| Formula | Symmetry | Functional | Result |
|---|---|---|---|
| FrICl6 | R-3m | r2SCAN+rVV10 shifted to the HSE06 gap | refractive index for 589 nm light polarised normal to the c axis 2.42; c-axis refractive index at 589 nm 2.49 |
| Na4AgAt5 | R-3m, #166 | r2SCAN+rVV10 shifted to the HSE06 gap | refractive index for 589 nm light polarised normal to the c axis 2.22; c-axis refractive index at 589 nm 2.20 |
| Rb2CeAcSe4 | P2/m, #10 | r2SCAN+rVV10 shifted to the HSE06 gap | refractive index along c* at a wavelength of 589 nm 2.02; nb(589 nm) 2.12; index of refraction along a at a wavelength of 589 nm 2.12 |
| C5H9N2O8Tm | C2221, #20 | r2SCAN+rVV10 shifted to the HSE06 gap | index of refraction along a at a wavelength of 589 nm 1.62; nb(589 nm) 1.64; c-axis refractive index at 589 nm 1.58 |
| ZrTeS4 | P2/m | r2SCAN+rVV10 shifted to the HSE06 gap | RI at 589 nm (close to the ab-plane normal) 3.24; 589 nm refractive index along an indicatrix axis inclined at 4° to a 5.27; nb(589 nm) 5.25 |
| Na2ZnO2 | P21/c, #14 | r2SCAN shifted to the HSE06 gap | n (λ = 589 nm, E at 26° to c) 1.78; nb(589 nm) 1.80; 589 nm refractive index along an indicatrix axis inclined at 31° to a 1.83 |
| Ba3In2P4 | C2/c | r2SCAN+rVV10 shifted to the HSE06 gap | n (λ = 589 nm, E at 35° to c) 3.34; 589 nm refractive index along an indicatrix axis inclined at 35° to a 3.52; nb(589 nm) 3.83 |
| ordered Cs0.5Li0.5TlCl4 | R32, #155 | r2SCAN+rVV10 shifted to the HSE06 gap | refractive index for 589 nm light polarised normal to the c axis 1.93; c-axis refractive index at 589 nm 1.86 |
| AgPtF6 | P-1, #2 | r2SCAN shifted to the HSE06 gap | n (λ = 589 nm, E at 44° to c) 2.56; 589 nm refractive index along an indicatrix axis inclined at 51° to a 2.73; index of refraction at 37° to the b-axis for a wavelength of 589 nm 2.81 |
| FeCm3O6 | Cmc21, #36 | r2SCAN+U shifted to the HSE06 gap | index of refraction along a at a wavelength of 589 nm 2.18; nb(589 nm) 2.16; c-axis refractive index at 589 nm 2.24 |
| RaTaF7 | P21/m | r2SCAN shifted to the HSE06 gap | 589 nm refractive index along an indicatrix axis inclined at 8° to a 1.56; nb(589 nm) 1.56; RI at 589 nm (close to the ab-plane normal) 1.57 |
| Mg30MnSnO32 | P4/mmm | r2SCAN+U shifted to the HSE06 gap | refractive index for 589 nm light polarised normal to the c axis 1.85; c-axis refractive index at 589 nm 1.88 |
| LiCrV2O7 | C2, #5 | r2SCAN+U shifted to the HSE06 gap | 589 nm refractive index along an indicatrix axis inclined at 7° to a 2.17; nb(589 nm) 2.28; RI at 589 nm (close to the ab-plane normal) 2.30 |
| ordered InSe0.75S0.25 | P63mc, #186 | r2SCAN+rVV10 shifted to the HSE06 gap | refractive index for 589 nm light polarised normal to the c axis 2.90; c-axis refractive index at 589 nm 3.01 |
| Cs2Pm2ZrSe6 | C2/m | r2SCAN+rVV10 shifted to the HSE06 gap | refractive index along c* at a wavelength of 589 nm 2.41; index of refraction along a at a wavelength of 589 nm 2.70; nb(589 nm) 2.72 |
| UV2O8 | Pnma, #62 | r2SCAN shifted to the HSE06 gap | index of refraction along a at a wavelength of 589 nm 1.99; nb(589 nm) 2.10; c-axis refractive index at 589 nm 2.06 |